Simulation summary

| formula | space group | functional | result |
|---|---|---|---|
| Y2ScN3 | P-3m1 | r2SCAN shifted to the HSE06 gap | refractive index perpendicular to the c axis at 589 nm 3.26; index of refraction along c at a wavelength of 589 nm 3.23 |
| YUS4 | C2/m | r2SCAN+rVV10 shifted to the HSE06 gap | refractive index at 589 nm in a direction 4° from the a axis 2.40; RI at 589 nm (along b) 2.73; n (λ = 589 nm, E nearly ⊥ ab) 2.78 |
| Lu(NO3)(OH)2 | P2_1 | r2SCAN+rVV10 shifted to the HSE06 gap | refractive index at 589 nm normal to the bc plane 1.72; RI at 589 nm (along b) 1.76; index of refraction along c at a wavelength of 589 nm 1.88 |
| TaV(PO4)3 | R3c | r2SCAN+U shifted to the HSE06 gap | refractive index perpendicular to the c axis at 589 nm 1.84; index of refraction along c at a wavelength of 589 nm 1.83 |